compound  space group  case  theory  remark  result
non-resonant production of the Mg⁺/F⁻ ion pair by electron impact on gaseous MgF  -  -  CCSD(T)//ωB97X-D3(BJ)  not checked against measurements  minimum energy thermochemically required for the reaction at 0 K 8.79 eV
Ir + Au system (two neutral atoms in free space)  -  lowest electronic state found, relative to the separated-atom limit  scalar-relativistic CCSD(T)  not checked against measurements; lacks spin-orbit coupling, which matters here; less sure, as one determinant describes the pair poorly  interatomic potential at 1.6 Å 20.75 eV; interatomic potential at 1.8 Å 7.047 eV
Si(111) covered by 1 ML H (one per top Si atom)  -  etch step (*Si)SiF3 + H2O(g) → *SiH + SiF3(OH)(g) (H2O breaking the last Si-Si back bond), A = 1.15 nm² per surface cell  r2SCAN+rVV10  this method missed its lab check on barriers  reaction barrier with respect to the adsorbed reactant 1.46 eV; relative energy of the transition state, with the separated reactants as zero 1.24 eV; transition-state energy relative to the adsorbed products 2.35 eV; overall activation energy with desorption included, taken as the largest climb from any state to a later one 1.46 eV
Ni2Ge  Pnma  r2SCAN structure, axes b < a < c  PBEsol  -  resistivity–mean free path product for transport along a, constant-λ approximation 11.3 ×10⁻¹⁶ Ω m²; b-axis ρ₀λ figure of merit in the constant-mean-free-path approximation 11.8 ×10⁻¹⁶ Ω m²; c-axis ρ₀λ figure of merit in the constant-mean-free-path approximation 13.4 ×10⁻¹⁶ Ω m²; product of bulk resistivity and electron mean free path ρ_0λ (constant λ, conductivity averaged over directions) 12.1 ×10⁻¹⁶ Ω m²
HZO (HfZrO4)  Pc  W_Hf–Va_Zr center, ordered alloy, lowest-energy configuration for each charge state  HSE06  not checked against measurements  lowest diagonal component of the elastic dipole tensor in its principal axes, for charge state -2 and a Fermi level at the valence band edge (positive if it swells the crystal) 5.2 eV; second-largest principal value of the elastic dipole tensor P_ij at q = -2 with the Fermi level at the valence band edge (positive sign for expansion) 9.5 eV; P_1 in the -2 charge state for E_F = E_v (elastic dipole principal values ordered P_1 ≥ P_2 ≥ P_3, positive for dilatation of the crystal) 12.8 eV
bare Mo(110)  -  surface Mo atom (bonded to 10 Mo, and to C and Si of the adsorbate; 0.1 Å above the adsorbate-free surface's top heavy atom) beside reacted SiMe3(NMe2) (split into C4H12NSi (on Mo) and CH3 (on Mo)), coverage 0.89 per nm²  r2SCAN+rVV10  other products may be lower  smallest bonded Mo–Mo distance 2.72 Å; maximum bond distance r_max(Mo–Mo) 3.21 Å; surface–adsorbate Mo–C bond length 2.48 Å; surface–adsorbate Mo–Si bond length 2.69 Å
hydroxylated (101) surface of α-cristobalite SiO2, 4.9 OH nm⁻², all single silanols  -  reaction O-H* + SiMe3(NC4H8) → O-SiMe2(NC4H8)* + CH4 (first ligand exchange), lateral cell area of 1.63 nm²  ωB97M-V//r2SCAN+rVV10 with a CCSD(T) cluster correction  r2SCAN+rVV10 missed its lab check on barriers  activation energy with respect to the adsorbed reactant 2.03 eV; ΔE‡ measured from the infinitely separated reactants 1.01 eV; energy barrier of the reverse surface reaction, from adsorbed products 3.10 eV
a-Al2O3 (7.2 OH/nm²)  -  reaction O-H* + MoCp2H2 → O-MoH2(C5H5)* + CpH (MoCp2H2 = bis(cyclopentadienyl)dihydridomolybdenum) at a full inhibitor layer of bis(dimethylamino)dimethylsilane (bound by SiMe2(NMe2)2 + H* → SiC4H12N* + C2H7N; 1.8 per nm²), less one molecule per cell,, slab cell with a surface area of 1.11 nm²  r2SCAN+rVV10  one patch of a glass that a learned potential made; the slab has a lower form  reacting H···C separation at the transition state 1.36 Å; reacting Mo···O separation at the transition state 2.08 Å; reacting O···H separation at the transition state 1.26 Å; shortest of the 5 reacting Mo–C distances at the transition state 2.19 Å; maximum reacting Mo-C separation at the transition state among 5 3.15 Å